formula & space group & method & result \\
\hline
ScRuIrGa & F-43m & r²SCAN & closest Ru–Ga contact distance 2.69 Å; closest Sc–Ir contact distance 2.69 Å; closest Sc–Ru contact distance 2.69 Å \\
PbEu2S3 & P-3m1 & r²SCAN+rVV10 & closest Eu–S contact distance 2.91 Å; closest Pb–S contact distance 2.99 Å \\
CsCuHg2Cl8 & P-1 & r²SCAN+rVV10 & closest Cu–Cl contact distance 2.17 Å; closest Hg–Cl contact distance 2.31 Å; closest Cs–Cl contact distance 3.44 Å \\
Li4Fe2Cr3Ti3O16 & P1 & r²SCAN+U & closest Li–O contact distance 1.75 Å; closest Cr–O contact distance 1.86 Å; closest Ti–O contact distance 1.88 Å; closest Fe–O contact distance 1.97 Å \\
Ti2Mn2Ir2GaGe & P-4m2 & r²SCAN & closest Ir–Ge contact distance 2.66 Å; closest Ti–Ir contact distance 2.66 Å; closest Ti–Mn contact distance 2.66 Å; closest Mn–Ga contact distance 2.67 Å \\
Ag6HgF12 & R-3 & r²SCAN & closest Ag–F contact distance 2.13 Å; closest Hg–F contact distance 2.26 Å \\
NiPt & P4/nmm & r²SCAN & minimum Ni–Ni interatomic distance 2.42 Å; closest Ni–Pt contact distance 2.60 Å \\
Y5Ru2Zn & I4/mcm & r²SCAN & closest Y–Ru contact distance 2.81 Å; closest Y–Zn contact distance 3.25 Å \\
Ni2IrTe6 & C2/m & r²SCAN+rVV10 & closest Ni–Te contact distance 2.56 Å; closest Ir–Te contact distance 2.63 Å \\
Sr2NiNbO6 & C2/m & r²SCAN+U & closest Ni–O contact distance 1.96 Å; closest Nb–O contact distance 1.97 Å; closest Sr–O contact distance 2.61 Å \\
Tl2PaBr6 & P2_1/c & r²SCAN+rVV10 & closest Pa–Br contact distance 2.79 Å; closest Tl–Br contact distance 3.32 Å \\
Y6BSe5 & C2/m & r²SCAN & closest Y–B contact distance 2.60 Å; closest Y–Se contact distance 2.87 Å \\
CuIn5 & I4/mcm & r²SCAN & closest Cu–In contact distance 2.85 Å \\
C2H9N4O4PS & P-1 & r²SCAN+rVV10 & closest H–N contact distance 1.01 Å; closest H–O contact distance 1.01 Å; closest C–N contact distance 1.31 Å; closest P–O contact distance 1.51 Å; closest C–S contact distance 1.69 Å \\
CsInVCl6 & P312 & r²SCAN+U+rVV10 & closest V–Cl contact distance 2.49 Å; closest In–Cl contact distance 2.53 Å; closest Cs–Cl contact distance 3.42 Å \\
Ba2PbIrO6 & C2/m & r²SCAN & closest Ir–O contact distance 1.94 Å; closest Pb–O contact distance 2.44 Å; closest Ba–O contact distance 2.70 Å \\
Fr2CoSe2 & Ibam & r²SCAN+rVV10 & closest Co–Se contact distance 2.45 Å; closest Fr–Se contact distance 3.62 Å \\
Pu2H2TeSe & P-3m1 & r²SCAN & closest Pu–H contact distance 2.31 Å; closest Pu–Se contact distance 3.01 Å; closest H–Te contact distance 3.15 Å \\
LaMnPN & P4/nmm & r²SCAN & closest P–N contact distance 1.73 Å; closest Mn–P contact distance 2.30 Å; closest La–N contact distance 2.52 Å \\
FePd9Bi2 & P4/mmm & r²SCAN & closest Fe–Pd contact distance 2.71 Å; minimum Pd–Pd interatomic distance 2.71 Å; closest Pd–Bi contact distance 2.85 Å \\
Cu4Si & I4/m & r²SCAN & closest Cu–Si contact distance 2.48 Å \\
AmTaO2N & Ama2 & r²SCAN & closest Ta–N contact distance 1.97 Å; closest Ta–O contact distance 2.01 Å; closest Am–O contact distance 2.51 Å \\
Pr5Ta2O12 & C2/m & r²SCAN & closest Ta–O contact distance 1.96 Å; closest Pr–O contact distance 2.40 Å \\
SeF & P1 & r²SCAN+rVV10 & closest Se–F contact distance 1.72 Å; minimum Se–Se interatomic distance 2.33 Å \\
ErICl2 & C2/m & r²SCAN+rVV10 & closest Er–Cl contact distance 2.61 Å; closest Er–I contact distance 2.99 Å \\
BiCr(PO4)2 & P-3m1 & r²SCAN+U & closest P–O contact distance 1.52 Å; closest Cr–O contact distance 1.96 Å; closest Bi–O contact distance 2.50 Å \\
LaZnIn & P6_3/mmc & r²SCAN & closest Zn–In contact distance 2.74 Å; closest La–In contact distance 3.39 Å \\
CsBe2P3O10 & C2/c & r²SCAN & closest P–O contact distance 1.50 Å; closest Be–O contact distance 1.60 Å; closest Cs–O contact distance 3.14 Å \\
Mg3PdAl3Ge2 & P-62m & r²SCAN & closest Pd–Al contact distance 2.59 Å; closest Al–Ge contact distance 2.60 Å; closest Mg–Pd contact distance 2.72 Å \\
LiGd4CuO8 & Cmmm & r²SCAN & closest Cu–O contact distance 1.85 Å; closest Li–O contact distance 2.03 Å; closest Gd–O contact distance 2.27 Å \\
LaPd2Sb2 & P4/nmm & r²SCAN & closest Pd–Sb contact distance 2.61 Å; closest La–Pd contact distance 3.45 Å \\
Ti3VIr2 & Pmmm & r²SCAN & closest Ti–Ir contact distance 2.67 Å; closest Ti–V contact distance 2.69 Å \\